CrNbF7 (I4mm) was studied in the learned potential PET-OMATPES, at its own relaxed structure and not DFT's, where its volume, as a learned potential alone relaxes it equals 13.25 Å³ per atom, its formation energy, as a learned potential alone relaxes it equals -3.020 eV per atom and its energy above rivals, as a learned potential alone relaxes it equals 103 meV per atom.